Computed values

formula	space group	case	functional	remark	result
silver thiophosphate (Ag₃PS₄)	P4̄3m	-	BLYP	-	Poisson's ratio (Hill average) 0.371; longitudinal speed of sound in a polycrystal 3.670 km/s; transverse speed of sound in a polycrystal 1.660 km/s; elastic Debye temperature 191.8 K
Mg₃ZnSi₄As₈	P1	-	PBEsol	-	bulk modulus 65 GPa
Ni₂VPO₇	Cm	-	HISS	doubtful	mean electron effective mass 2.96 electron masses
Cd₅S₄Te	R3m	-	PBEsol	-	formation energy -0.56 eV per atom
CdInPSe	R3m	-4.5% uniaxial strain along [0001]	r2SCAN	-	lattice constant a 4.284 Å; lattice constant c 20.11 Å; density 5.255 g/cm³; mean distance to the nearest neighbour 2.547 Å; shortest distance from P to its first shell of neighbours 2.507 Å; longest distance from P to its first shell of neighbours 2.558 Å
BiIn₃S₂Te₄	R3m	-	r2SCAN+D3(BJ)	-	formation energy -0.41 eV per atom
Ti₄ZnSiC₂	P6̄m2	-	PET-OMat-S (machine-learned potential)	-	bulk modulus 136 GPa
Ag₂Al₂SSe₃	C2	+3.6% uniaxial strain along [100], other dimensions held	PBEsol	-	lowest optical phonon at the zone centre (negative if imaginary) 30.30 cm⁻¹
ScMnNiPt	F4̄3m	-	r2SCAN	-	volume 15.3 Å³ per atom
Mn₅Hg₃S₈	P3m1	-	PET-OMat-S (machine-learned potential)	not the ground state	lowest optical phonon at the zone centre (negative if imaginary) 16.75 cm⁻¹
MgYSiGe₂	P3m1	on the lattice of MgYGaGe2	PBEsol	-	density of states within about 0.2 eV of the Fermi level 0.464 states/eV per atom; Drude plasma energy (mean over directions) 4.605 eV; Drude plasma energy (in the basal plane) 5.153 eV; Drude plasma energy (along c) 3.243 eV; resistivity times mean free path, ρλ (mean over directions) 14.82 10⁻¹⁶ Ω m²; resistivity times mean free path, ρλ (in the basal plane) 12.40 10⁻¹⁶ Ω m²
ZrAuPb	P6̄m2	on the lattice of ZrAuGa	WC	-	calculated band gap 0.00 eV
Cd3BAsO3	P63/mmc	on the lattice of Ca3BAsO3	r2SCAN	-	mean distance to the nearest neighbour 1.976 Å; mean distance from the Cd site to its first shell of neighbours 2.457 Å
Ag3BiS4	I-42m	-	PET-OMAD-S (machine-learned potential)	without LO-TO splitting	highest zone-center phonon frequency 252 cm⁻¹
Li₂CdPbBr₆	R3	-	TASK	-	hole mass (harmonic mean over directions) 1.663 m_e
Ba₂CaB₂O₆	R3̄m	-	AM05	-	hole mass (harmonic mean over directions) 1.520 m_e